Computed values

B3N2P (Imm2, orthorhombic) (uniaxially strained by -1.6% along [100]) was studied in LDA, where its E_strain equals 3.678 meV/atom and its uniaxial stress (+ tensile, − compressive) equals -9.790 GPa.
Within rev-vdW-DF2, In3GaSe2S2 (R3m, rhombohedral) (+1.6% (0001) biaxial strain) is found to have an E_strain of 3.288 meV/atom and an average in-plane stress (σxx + σyy)/2 (tensile > 0) of 1.245 GPa.
NbVN2 (P3m1) (+2% uniaxial strain along [1-100], other dimensions held) was studied in PET-MAD-S 1.6 (machine-learned potential), where its E_strain equals 3.896 meV/atom and its uniaxial stress (+ tensile, − compressive) equals 5.260 GPa.
LiSr3IrO6 (R-3c) (+1% biaxial strain in the (0001) plane) was studied in CHGNet 0.3.0 (machine-learned potential), where its E_strain equals 1.299 meV/atom and its average in-plane stress (σxx + σyy)/2 (tensile > 0) equals 1.532 GPa.
Within GFN1-xTB (tight binding), a sheet of WS2 (+4.8% equibiaxial in-plane strain) is found to have an E_strain of 54.63 meV/atom and an average in-plane stress σ2D (+ tensile, − compressive) of 5.612 N/m.
Ag3CuAl8 (C222, orthorhombic) (+1.6% (001) biaxial strain) was studied in PET-OMAD-S (machine-learned potential), where its E_strain equals 2.751 meV/atom and its average in-plane stress (σxx + σyy)/2 (tensile > 0) equals 1.572 GPa.
Within SevenNet-0 (machine-learned potential), ZrGeSi2O8 (C2, monoclinic) (-4.5% (100) biaxial strain) is found to have an E_strain of 5.845 meV/atom and an average in-plane stress (σxx + σyy)/2 (tensile > 0) of -1.273 GPa.
Cu3AsS4 (Pmn21, orthorhombic) (+0.75% (001) biaxial strain) was studied in PET-MAD-S 1.6 (machine-learned potential), where its E_strain equals 1.022 meV/atom and its average in-plane stress (σxx + σyy)/2 (tensile > 0) equals 1.190 GPa.
PbTiO4 (Cmmm) (-1.2% biaxial strain in the (001) plane) was studied in PET-MAD-S 1.6 (machine-learned potential), where its E_strain equals 2.988 meV/atom and its average in-plane stress (σxx + σyy)/2 (tensile > 0) equals -3.312 GPa.
SnGeSiN4 (Pm, monoclinic) (applied [010]–[001] shear of +1.8%) was studied in PET-OMat-S (machine-learned potential), where its E_strain equals 0.473 meV/atom and its shearing stress (τ) equals 0.730 GPa.
Within PBEsol, Si3Ge2Sn (P3m1) (+1% biaxial strain in the (0001) plane, other dimensions held) is found to have an E_strain of 2.400 meV/atom and an average in-plane stress (σxx + σyy)/2 (tensile > 0) of 1.720 GPa.
AlGaO3 (R3c, rhombohedral) (+2.4% (0001) biaxial strain) was studied in SevenNet-l3i5 (machine-learned potential), where its E_strain equals 15.61 meV/atom and its average in-plane stress (σxx + σyy)/2 (tensile > 0) equals 10.78 GPa.
Within CHGNet 0.3.0 (machine-learned potential), WMoGeSi3 (Amm2) (-2.25% uniaxial strain along [010]) is found to have an E_strain of 2.157 meV/atom and a uniaxial stress (+ tensile, − compressive) of -2.338 GPa.
Within MACE-MPA-0+D3(BJ) (machine-learned potential), NbOI2 (C2, monoclinic) (uniaxially strained by -1% along [001]) is found to have an E_strain of 0.598 meV/atom and a uniaxial stress (+ tensile, − compressive) of -0.701 GPa.
B2 RbCl (uniaxially strained by +1.2% along [110]) was studied in RPBE, where its E_strain equals 0.195 meV/atom and its uniaxial stress (+ tensile, − compressive) equals 0.140 GPa.
Within r²SCAN, BaSr2Ti3O9 (P4/mmm, tetragonal) (+1.6% (001) biaxial strain) is found to have an E_strain of 6.599 meV/atom and an average in-plane stress (σxx + σyy)/2 (tensile > 0) of 5.555 GPa.
Within PBEsol, ordered CoGe0.25Si0.75 (R3, rhombohedral) (uniaxial [11-20] strain of +2%, laterally clamped) is found to have an E_strain of 4.729 meV/atom and a uniaxial stress (+ tensile, − compressive) of 7.047 GPa.
Ge5Si3 (P3m1) (+3.6% uniaxial strain along [1-100], other dimensions held) was studied in Tersoff (force field), where its E_strain equals 13.66 meV/atom and its uniaxial stress (+ tensile, − compressive) equals 5.507 GPa.
A sheet of ZrS2 (uniaxial strain of +1.2% in the sheet plane, transverse to the shortest primitive vector) was studied in GFN1-xTB (tight binding), where its E_strain equals 0.852 meV/atom and its uniaxial stress as force per unit width (positive for tension) equals 0.547 N/m.
LaNiSnH2 (P63/mmc, hexagonal) (uniaxial [0001] strain of +3%, laterally clamped) was studied in PET-OMat-S (machine-learned potential), where its E_strain equals 3.106 meV/atom and its uniaxial stress (+ tensile, − compressive) equals 2.041 GPa.
In4Ga2P5As (Pm) (-1% biaxial strain in the (100) plane) was studied in PBE, where its E_strain equals 1.550 meV/atom and its average in-plane stress (σxx + σyy)/2 (tensile > 0) equals -0.970 GPa.
Co2B (I4/mcm) (+1.5% biaxial strain in the (001) plane) was studied in PET-OMat-S (machine-learned potential), where its E_strain equals 5.125 meV/atom and its average in-plane stress (σxx + σyy)/2 (tensile > 0) equals 6.199 GPa.
Within LDA, ordered Mg0.5Zn0.5O (R-3m, rhombohedral) (uniaxially strained by +1.5% along [11-20]) is found to have an E_strain of 1.658 meV/atom and a uniaxial stress (+ tensile, − compressive) of 3.811 GPa.
Within PET-OMat-S (machine-learned potential), Co2Ni3Si10 (Immm, orthorhombic) (under biaxial strain of +2% in the (001) plane, other dimensions fixed) is found to have an E_strain of 10.09 meV/atom and an average in-plane stress (σxx + σyy)/2 (tensile > 0) of 6.063 GPa.
YAlO3 (R-3c, rhombohedral) (+2% (0001) biaxial strain) was studied in PET-MAD-S 1.6 (machine-learned potential), where its E_strain equals 12.42 meV/atom and its average in-plane stress (σxx + σyy)/2 (tensile > 0) equals 9.508 GPa.
Within r2SCAN+rVV10, orthorhombic GeS (Pnma, orthorhombic) (+3.6% (100) biaxial strain) is found to have an E_strain of 14.72 meV/atom and an average in-plane stress (σxx + σyy)/2 (tensile > 0) of 2.933 GPa.
Within MACE-MPA-0 (machine-learned potential), Sr3ReH7 (P63/mmc, hexagonal) (uniaxially strained by -3% along [0001]) is found to have an E_strain of 3.426 meV/atom and a uniaxial stress (+ tensile, − compressive) of -2.399 GPa.
rutile MgF2 (P42/mnm) (-2% biaxial strain in the (001) plane) was studied in PBE, where its E_strain equals 5.909 meV/atom and its average in-plane stress (σxx + σyy)/2 (tensile > 0) equals -3.774 GPa.
Cr3AlB4 (Pmmm, orthorhombic) (uniaxially strained by -1.5% along [010]) was studied in SevenNet-l3i5 (machine-learned potential), where its E_strain equals 1.920 meV/atom and its uniaxial stress (+ tensile, − compressive) equals -4.671 GPa.
Ga2AlAs2Sb (I-4m2, tetragonal) (+1% (001) biaxial strain) was studied in PBEsol+D3(BJ), where its E_strain equals 1.525 meV/atom and its average in-plane stress (σxx + σyy)/2 (tensile > 0) equals 0.980 GPa.
BaSrTi2O6 (Fm-3m, cubic) (uniaxial [001] strain of +1.6%, laterally clamped) was studied in PET-OMat-S (machine-learned potential), where its E_strain equals 2.792 meV/atom and its uniaxial stress (+ tensile, − compressive) equals 4.284 GPa.
GaAlAsSb (P3m1, trigonal) (-1% (0001) biaxial strain) was studied in PBE, where its E_strain equals 2.128 meV/atom and its average in-plane stress (σxx + σyy)/2 (tensile > 0) equals -1.234 GPa.